Computed values

With DFT-r2SCAN, we obtain for Pt₃Ga₂Si₄(021) surface (Pmmn) an electron work function of 4.81 eV.

Calculations on Na2Al2Si2Te2Se5S (P1) with derived from HSE06, and from the study of doping limits (r2SCAN+rVV10, against HSE06's band edges) yield a Fermi energy range ΔEF between the two doping limits of 0.68 eV.

Calculations on CaAl₄SiN₆ (P2₁) with TASK yield a calculated electronic band gap of 4.60 eV.

With DFT-r2SCAN, we obtain for a neutral N monovacancy (V_{N}) in MnSc₂Hf₂N₅ (C2/m) (μ_N at the N-rich limit) a formation energy E_f of 3.49 eV.

With DFT-HSE06, we obtain for In₂(CN₂)₃ (P321) a calculated electronic band gap of 3.34 eV.

Calculations on the (021) surface of Pd5Pb3 (Pmma) with DFT-r2SCAN yield a γ_surf of 0.81 J/m².

Calculations on In7AsP6 (I-4m2) with HSE06 with spin-orbit coupling yield a difference between the direct and fundamental band gaps (HSE06+SOC) of 0.00 eV and a HSE06 energy gap without minus with spin-orbit interaction of 0.06 eV.

Calculations on MgZrRu₂ (Fm3̄m) with DFT-r2SCAN yield a volume of 16.0 Å^3/atom.